Computed values

NiO8ICl in R3, two-dimensional structure, 2 ML by r2SCAN+rVV10 -> maximum atom-resolved spin moment 1.659 μ_B
Pb6S3SeTe2 in P2/m, Sb substituting for Pb (next to 4 S and 2 Te), 1 in 12 by MACE-MPA-0 (machine-learned potential) -> substitution energy E_sub 0.95 eV